Calculated properties

derived from HSE06, and from the study of doping limits (r2SCAN+rVV10, against HSE06's band edges) gives Mg₃Hg₂Se₅ (magnesium mercury selenide) (#119) an energy difference between the n-type and p-type doping limits of 1.52 eV.